First-principles data

- monoclinic HfO2 (No. 14), barium-barium pair (Ba_Hf–Ba_Hf): PBE0 pair binding energy for Ba_Hf′′ + Ba_Hf′′ -> (Ba_Hf-Ba_Hf)′′′′ (isolated defects minus complex) 0.33 eV